Crystal & System & Theory & Change in SiF height from 0 to 8.76 fs [angstrom] & Change in SiF height from 0 to 17.76 fs [angstrom] & Change in SiF height from 0 to 29.76 fs [angstrom] & Change in SiF height from 0 to 43.26 fs [angstrom] & Change in SiF height from 0 to 62.76 fs [angstrom] & Change in SiF height from 0 to 88.26 fs [angstrom] \\
\hline
Si(111), with one H on each top Si atom, then modified (added HF: 0.9 per nm²) & recoil ejection of SiF from the surface, kick along the outward normal to the group SiF as a whole, which has 3 Si-Si bonds to the surface and whose Si lies 1.63 Å below the highest atom, 1.15 nm² cell at 0 K, one trajectory after a recoil of 9.024 eV & r²SCAN molecular dynamics & 0.53 & 1.02 & 1.56 & 2.01 & 2.51 & 3.02 \\